Simulation summary

(11$\bar{2}$0)-oriented CoAgCu$_{2}$ surface (space group P$\bar{6}$m2, hexagonal), 3.9 Å slab by r²SCAN → work function 4.34 eV
InBi (space group P4/nmm), (100) surface, 7.3 Å film by PBEsol → surface energy 0.46 J/m²
SiO$_{2}$ (silica), slab model of the (110) surface, roughly 9 Å in thickness, outermost O sites occupied by S by PBEsol → work function 3.93 eV
ordered Hf$_{0.25}$Zr$_{0.75}$O$_{2}$ (space group Pmm2, orthorhombic), vanadium replacing zirconium (site 2 of 2), 1 out of 6 by PBE → net spin moment of the cell 1 μB, largest spin moment on one atom 0.721 μB
Pt2Mo-type MoNi2 (space group Immm) by MACE-MPA-0 (machine-learned potential) → volume 12.4 Å³ per atom
NaAgLi$_{2}$H$_{8}$N$_{4}$ (space group C2, monoclinic) by PBE → calculated band gap 2.33 eV
CoGe$_{2}$ (cobalt digermanide) (space group P$\bar{3}$m1, trigonal), (10$\bar{1}$0) facet, 10.5 Å slab by PBE → work function 4.35 eV
CdSn2Te3 (space group P-3m1), (10-10) surface, 7.8 Å film by PBE → mean distance to the nearest neighbour 2.934 Å, distance between the film's outermost nuclei 6.283 Å, shortest distance between two atoms 2.826 Å
Zn$_{2}$SnSiN$_{4}$ (space group Pc, monoclinic) by PW91 → calculated band gap 1.18 eV
In2AlSb3 (space group P3m1), (11-20) surface, 4.5 Å film by LDA → ionization potential 5.09 eV
(11$\bar{2}$0)-oriented ZnSnTe$_{3}$ surface (space group R3m, rhombohedral), 6.3 Å slab by PBEsol → surface energy 0.35 J/m²
(10$\bar{1}$1)-oriented hcp yttrium surface (space group P6$_{3}$/mmc, hexagonal), 13.6 Å slab by r²SCAN (remark: doubtful: it includes the strain energy of another functional's geometry) → surface energy 1.08 J/m²
Zn$_{5}$CdS$_{2}$Se$_{4}$ (space group R3, rhombohedral) by PBEsol → formation energy -0.67 eV per atom
ordered LiI$_{0.25}$Cl$_{0.75}$ (space group Pm$\bar{3}$m, cubic) by PBE → volume 20.0 Å³ per atom
Ti$_{3}$Al$_{3}$Si$_{2}$C$_{4}$ (space group P3m1, trigonal), neutral aluminum monovacancy ($\mathrm{V_{Al}}$) (site 2 of 3), 48 atoms per supercell, pure elements as reference by PET-OMAD-S (machine-learned potential) → formation energy 4.14 eV
Li2CSe3 (space group P63/mcm) by WC → density of states within about 0.4 eV of the Fermi level 0.171 states/eV per atom
MnHgSeTe (space group P3m1, trigonal) by PBEsol (remark: not the ground state) → density of states within about 0.2 eV of the Fermi level 0.197 states/eV per atom, mean Fermi velocity 2.439 10⁵ m/s, spin polarisation near the Fermi level -29.92 %, largest spin moment on one atom 4.106 μB
zinc-blende CdS (space group F-43m), (110) surface, 10.4 Å film by LDA (remark: doubtful: it includes the strain energy of another functional's geometry) → surface energy 0.53 J/m²
NbV2As (space group Ama2) by r²SCAN → formation energy -0.43 eV per atom
Si2GeN4 (space group P21/m) by PBEsol → calculated band gap 3.65 eV
VF2 (space group P42/mnm), (001) surface, 8.1 Å film by PW91 → net magnetic moment 1.00 μB per atom
Cd$_{3}$S$_{2}$Se (space group P3m1, trigonal), arsenic replacing selenium ($\mathrm{As_{Se}}$) (site 2 of 2), 1 out of 6 by PBE+D3(BJ) (remark: doubtful: the moment doesn't fit the electron count, so bands are partly filled on this k-mesh) → calculated widest gap near the Fermi level 0.395 eV, calculated gap between filled and empty levels 0.000 eV
(0001)-oriented hcp iridium surface (space group P6$_{3}$/mmc, hexagonal), 6.7 Å slab by vdW-DF-C09 → density of states within about 0.2 eV of the Fermi level 1.638 states/eV per atom
(010)-oriented CuAl$_{3}$ surface (space group R$\bar{3}$m, rhombohedral), 5.6 Å slab by r²SCAN (remark: doubtful: it includes the strain energy of another functional's geometry) → surface energy 1.08 J/m²